Computed values

cubic tantalum nitride [Fm-3m], freestanding 0.44-nm-thick (100)-oriented thin film, thickness of 2 atomic planes
functional: r2SCAN
remark: this method missed its lab check on elements' work functions
workfunction ϕ: 3.27 eV

cubic rhodium [Fm-3m], freestanding 1.21-nm-thick (110)-oriented thin film, 9 layers of atoms, upper face decorated with ordered nitrogen adatoms at an areal density of 9.8 nm⁻²
functional: PBEsol on rescaled r²SCAN geometries
remark: this method missed its lab check on elements' work functions
average work function of the top and bottom surfaces: 4.99 eV